According to DFT-PBE, InGaTe2 [I222, No. 23] (+1.6% biaxial strain parallel to (001), zero out-of-plane strain) (remark: doubtful: the gap is so narrow that the bands may be crossed or inverted) has a calculated smallest direct gap of 0.214 eV.
According to B3LYP, In2GaAlAs4 [R3m, No. 160] has a calculated smallest direct gap of 0.925 eV.